DFT results

| crystal | case | functional | remark | result |
|---|---|---|---|---|
| SiMe3Cl adsorbed on bare amorphous InGaZnO4 | coverage 0.86 per nm², intact | r2SCAN+rVV10 | one small patch, and a learned potential made the glass; at best metastable, as a reacted form is lower in r2SCAN+rVV10 | shortest bond from adsorbate Cl to surface Zn 2.39 Å; largest change in Si-Cl bond length on adsorption 0.091 Å; largest change in Si-C bond length on adsorption -0.010 Å |
| fluorinated wz-ZnO(10-10) (11.9 F/nm²) with adsorbed ZrCl4 | undissociated, 0.75 molecules/nm² | r2SCAN+rVV10 | the surface is metastable, as it has a lower form; at best metastable, as a reacted form is lower in r2SCAN+rVV10; a bond of the surface opens | shortest bond from adsorbate Cl to surface Zn 2.31 Å; shortest bond from adsorbate Zr to surface O 2.04 Å; shortest bond from adsorbate Zr to surface F 2.00 Å; largest change in Zr-Cl bond length on adsorption 0.387 Å |